DFT results

Q: What does GGA-PBEsol give for TaNb2V3N6 (space group Pm) (-3% axial strain in the [010] direction)?
A: The first-shell Nb bond distance (max.) is 2.237 Å and the strain averaged over the two transverse directions is 0.650 %.

Q: What does r²SCAN give for TaNb3C2N2 (space group Pmm2) ((001) in-plane biaxial strain of +0.5%)?
A: The first-shell Nb bond distance (max.) is 2.266 Å and the out-of-plane strain normal to (001) is -0.273 %.

Q: What does GGA-PBE give for Nb5MoN6 (space group Amm2) (-1% uniaxial strain along [010])?
A: The first-shell Nb bond distance (max.) is 2.241 Å and the strain averaged over the two transverse directions is 0.246 %.

Q: What does GGA-PBEsol give for Ta3Nb3AsP5 (space group Cm) (-2.4% uniaxial strain along [001])?
A: The first-shell Nb bond distance (max.) is 2.577 Å and the strain averaged over the two transverse directions is 0.834 %.

Task: estimate the GGA-PBE result for Pb2BiNbO6 (space group Amm2) (-1% axial strain in the [001] direction).
Answer: first-shell Nb bond distance (max.) 1.924 Å and strain averaged over the two transverse directions 0.170 %

Q: What does GGA-PBEsol give for TaNb3As2Bi2 (space group Pmm2) (+4.5% axial strain in the [001] direction)?
A: The first-shell Nb bond distance (max.) is 2.888 Å and the strain averaged over the two transverse directions is -1.342 %.

Task: estimate the GGA-PBE result for Nb2O5 (niobium pentoxide) (space group Pbam) ((001) in-plane biaxial strain of -1.5%).
Answer: first-shell Nb bond distance (max.) 2.098 Å and out-of-plane strain normal to (001) -0.402 %

Q: What does r²SCAN give for HfNb7C2N6 (space group Pmm2) ((100) in-plane biaxial strain of -3.6%)?
A: The first-shell Nb bond distance (max.) is 2.246 Å and the out-of-plane strain normal to (100) is 1.632 %.

Q: What does GGA-PBE give for Nb2WMo (space group Pmm2) (+2% biaxial strain in the (001) plane)?
A: The first-shell Nb bond distance (max.) is 3.292 Å and the out-of-plane strain normal to (001) is -2.012 %.

Task: estimate the GGA-PBEsol result for Ta2NbSi6 (space group C222) ((001) in-plane biaxial strain of -1%).
Answer: first-shell Nb bond distance (max.) 2.780 Å and out-of-plane strain normal to (001) 0.358 %

Task: estimate the GGA-PBEsol result for ScTaNb2Mn2 (space group Imm2).
Answer: first-shell Nb bond distance (max.) 3.000 Å

Q: What does GGA-PBEsol give for HfTa2Nb2C5 (space group Cm) (-0.8% biaxial strain in the (001) plane)?
A: The first-shell Nb bond distance (max.) is 2.254 Å and the out-of-plane strain normal to (001) is 0.418 %.

Task: estimate the GGA-PBEsol result for Nb3WO8 (space group Immm) (-0.5% uniaxial strain along [010]).
Answer: first-shell Nb bond distance (max.) 2.075 Å and strain averaged over the two transverse directions 0.105 %

Q: What does r²SCAN give for Ta2Nb4CN2 (space group C2) (-0.5% axial strain in the [001] direction)?
A: The first-shell Nb bond distance (max.) is 2.177 Å and the strain averaged over the two transverse directions is 0.140 %.

Task: estimate the r²SCAN result for NbTiMoN3 (space group Amm2).
Answer: first-shell Nb bond distance (max.) 2.198 Å

Task: estimate the GGA-PBE result for NbTa3P4 (space group Pm) (+1.2% uniaxial strain along [100]).
Answer: first-shell Nb bond distance (max.) 2.693 Å and strain averaged over the two transverse directions -0.364 %

Task: estimate the GGA-PBE result for ordered Ta0.5Nb0.5N (space group Pmmn).
Answer: first-shell Nb bond distance (max.) 2.252 Å

Task: estimate the GGA-PBE result for Ti2MoNbRu4 (space group Pmmm) ((100) in-plane biaxial strain of -1.2%).
Answer: first-shell Nb bond distance (max.) 3.213 Å and out-of-plane strain normal to (100) 1.101 %

Task: estimate the GGA-PBEsol result for TiNb2CN2 (space group Imm2) (+0.75% uniaxial strain along [001]).
Answer: first-shell Nb bond distance (max.) 2.229 Å and strain averaged over the two transverse directions -0.197 %

Task: estimate the r²SCAN result for Hf2Ta3NbC6 (space group Pm) ((001) in-plane biaxial strain of -2%).
Answer: first-shell Nb bond distance (max.) 2.238 Å and out-of-plane strain normal to (001) 1.245 %

Task: estimate the GGA-PBE result for Nb3MoRu5Co3 (space group Pmm2) (+1% axial strain in the [001] direction).
Answer: first-shell Nb bond distance (max.) 2.938 Å and strain averaged over the two transverse directions -0.357 %

Task: estimate the GGA-PBEsol result for NbCoAl (space group Amm2) (+1% axial strain in the [010] direction).
Answer: first-shell Nb bond distance (max.) 3.259 Å and strain averaged over the two transverse directions -0.216 %

Task: estimate the r²SCAN result for HfZrTa3NbC6 (space group Cm) (+1.5% axial strain in the [001] direction).
Answer: first-shell Nb bond distance (max.) 2.308 Å and strain averaged over the two transverse directions -0.318 %

Q: What does GGA-PBE give for K6TaNbSe16 (space group C2) (+2% biaxial strain in the (001) plane)?
A: The first-shell Nb bond distance (max.) is 2.684 Å and the out-of-plane strain normal to (001) is -2.374 %.

Task: estimate the GGA-PBE result for Lu2TaNbO8 (space group P2) ((010) in-plane biaxial strain of -2.4%).
Answer: first-shell Nb bond distance (max.) 1.983 Å and out-of-plane strain normal to (010) 3.804 %

Task: estimate the r²SCAN result for TiTa2NbO8 (space group Immm) (+1% axial strain in the [100] direction).
Answer: first-shell Nb bond distance (max.) 2.056 Å and strain averaged over the two transverse directions -0.357 %

Task: estimate the GGA-PBEsol result for Ti2NbCo4Al5 (space group Pm) ((100) in-plane biaxial strain of -2.25%).
Answer: first-shell Nb bond distance (max.) 2.752 Å and out-of-plane strain normal to (100) 2.182 %

Q: What does GGA-PBEsol give for Al2TaNbS8 (space group C2) ((001) in-plane biaxial strain of -3%)?
A: The first-shell Nb bond distance (max.) is 2.280 Å and the out-of-plane strain normal to (001) is 2.617 %.

Q: What does r²SCAN give for Hf2Nb2Mo2C5 (space group Cm) ((001) in-plane biaxial strain of -1.6%)?
A: The first-shell Nb bond distance (max.) is 2.273 Å and the out-of-plane strain normal to (001) is 1.014 %.

Task: estimate the GGA-PBEsol result for NbAsP (space group Cm) (pressurized to 12 GPa).
Answer: first-shell Nb bond distance (max.) 3.212 Å and volume change -6.679 %

Task: estimate the PBE+D3(BJ) result for Li2Nb4O11 (space group C2/m) (pressurized to 3 GPa).
Answer: first-shell Nb bond distance (max.) 2.104 Å and volume change -5.128 %

Task: estimate the GGA-PBEsol result for HfNb2WN4 (space group Pmm2) ((001) in-plane biaxial strain of +1%).
Answer: first-shell Nb bond distance (max.) 2.242 Å and out-of-plane strain normal to (001) -0.613 %